First-principles data

| compound | symmetry | case | method | remark | result |
|---|---|---|---|---|---|
| UAg2 | Cmcm | - | PBEsol+SOC | - | net magnetization 0.93 μB/atom |
| AsLaO4 | I41/amd, #141 | biaxially strained by -2% in the (001) plane | r²SCAN | - | computed minimum vertical band gap 4.866 eV |
| C3LuN6Y | Cm, #8 | - | HSE06 | - | strong-absorption onset (α = 10 μm⁻¹) 4.981 eV; R at 589 nm 13.10 %; 589 nm refractive index 2.134; extinction coefficient at 589 nm 0.000; 193 nm refractive index 2.536; extinction coefficient at 193 nm 1.093 |
| Co2Fe4Ni3Pt | Amm2, #38 | under 12 GPa pressure | vdW-DF2 | - | net magnetization 1.47 μB/atom |
| N3Sc2 | P-3m1, #164 | - | PBEsol | doubtful | lattice parameter a 3.463 Å; lattice constant c 5.456 Å |
| CuV2 | Fmmm, #69 | biaxially strained by +2.4% in the (001) plane | TPSS | - | computed energy band gap 0.00 eV |
| GeSc4Se3 | P2/c, #13 | - | PBEsol | - | average volume per atom 19.8 Å3/atom |
| AuPd2Pt | P4/mmm, #123 | biaxially strained by +2% in the (001) plane | r²SCAN | - | average volume per atom 15.7 Å3/atom |
| CaCoNiSi2 | I-4, #82 | - | PBEsol | - | average volume per atom 14.7 Å3/atom |
| σ-AlTa2 | P42/mnm, #136 | biaxially strained by -2.4% in the (001) plane | SevenNet-0 (machine-learned potential) | - | elastic strain energy 15.65 meV atom⁻¹; mean in-plane stress (negative in compression) -6.318 GPa |
| Co2FePd2 | I4mm, #107 | - | EAM (force field) | - | bulk modulus B0 181 GPa |
| Cd2Pb3S2Te3 | Cm, #8 | - | PET-OMAD-S (machine-learned potential) | - | formation energy from the elements -0.38 eV atom⁻¹ |